First-principles data

HSE06 gives a missing Sc atom ($\mathrm{v_{Sc}}$) in AgScS$_{2}$ [P$\bar{3}$m1] (remark: further charges may be stable) a (+1/−3) charge transition level above the VBM of 0.37 eV and a (+1/−3) charge transition level below the CBM of 1.56 eV. HSE06 predicts that substitutional C on the As site ($\mathrm{C_{As}}$) in ZnGa$_{4}$As$_{4}$S [R3m] (site 3a at 0 0 0.75) has an acceptor ionization energy (0/−1) of 0.04 eV and a (0/−1) charge transition level below the CBM of 1.39 eV. HSE06 gives N on O's site in MgSeO4 [Pnma] (site 4c at 0.12 0.25 0.79) a (+3/+2) charge transition level above the VBM of 1.43 eV, a (+3/+2) charge transition level below the CBM of 4.19 eV, an acceptor ionization energy (0/−1) of 2.66 eV and a (0/−1) charge transition level below the CBM of 2.97 eV. r2SCAN+rVV10 with HSE06 band edges predicts that substitutional Mn on the Sb site ($\mathrm{Mn_{Sb}}$) in Sb$_{2}$S$_{3}$ [C2/m] (site 4i at 0.25 0 0.68) has a (+1/0) charge transition level above the VBM of 0.24 eV, a donor ionization energy (+1/0) of 1.53 eV, an acceptor ionization energy (0/−1) of 0.57 eV, a (0/−1) charge transition level below the CBM of 1.20 eV, a (−1/−2) charge transition level above the VBM of 1.51 eV and a (−1/−2) charge transition level below the CBM of 0.26 eV. r2SCAN with HSE06 band edges predicts that interstitial S ($\mathrm{S_{i}}$) in ZnGa$_{2}$S$_{4}$ [P$\bar{4}$2m] has a (+2/+1) charge transition level above the VBM of 0.72 eV, a (+2/+1) charge transition level below the CBM of 2.45 eV, a (+1/0) charge transition level above the VBM of 0.76 eV and a donor ionization energy (+1/0) of 2.42 eV. r2SCAN with HSE06 band edges gives substitutional Na on the Ca site ($\mathrm{Na_{Ca}}$) in Ca$_{4}$(CN$_{2}$)N$_{2}$ [Pnma] (site 4c at 0.38 0.25 0.88) an acceptor ionization energy (0/−1) of 0.83 eV and a (0/−1) charge transition level below the CBM of 1.96 eV. r2SCAN with HSE06 band edges gives substitutional Fe on the Zn site ($\mathrm{Fe_{Zn}}$) in NaZnP [P4/nmm] a (+1/0) charge transition level above the VBM of 0.51 eV, a donor ionization energy (+1/0) of 1.25 eV, an acceptor ionization energy (0/−1) of 1.22 eV and a (0/−1) charge transition level below the CBM of 0.55 eV. HSE06 predicts that interstitial Mo ($\mathrm{Mo_{i}}$) in beta-MgMoO$_{4}$ has a (+2/+1) charge transition level above the VBM of 3.25 eV, a (+2/+1) charge transition level below the CBM of 1.94 eV, a (+1/0) charge transition level above the VBM of 3.91 eV, a donor ionization energy (+1/0) of 1.28 eV, an acceptor ionization energy (0/−1) of 5.10 eV and a (0/−1) charge transition level below the CBM of 0.09 eV.